First-principles data

An In atom (bonded to 5 O; 3.48 Å from the defect) at interstitial H (charge -1; as H on metal; nearest metals Ga at 1.7 Å, Zn at 1.9 Å, Ga at 2.4 Å, Ga at 2.6 Å and Ga at 3.2 Å) in a-InGaZnO$_{4}$ (cooling rate 3 K/ps) was studied in r2SCAN (remark: such values missed their lab check, which had only other elements; a learned potential made the glass; usually not the lowest form at this charge), where its quadrupole coupling C_Q of ¹¹⁵In equals 171 MHz and its field-gradient asymmetry η equals 0.50.